Computed values

According to r2SCAN on HSE06 geometries, a Mn-for-Ga substitution complexed with a B-for-Ga substitution (Mn_Ga–B_Ga) in GaN (charge 0, spin 2, about C1 symmetry, nucleus: Mn with 4 N at 1.98 to 2.00 Å, part of the defect and with the most spin) (remark: not checked against measurements) has an e²Qq/h (⁵⁵Mn) of -19.7 MHz.
According to PBEsol on HSE06 geometries, a Mn-for-Zr substitution (Mn_Zr) in baddeleyite (ZrO2) (charge -1, spin 2, about C1 symmetry, nucleus: Mn with 6 O at 1.89 to 2.28 Å, part of the defect and with the most spin) (remark: not checked against measurements) has an e²Qq/h (⁵⁵Mn) of -37.6 MHz.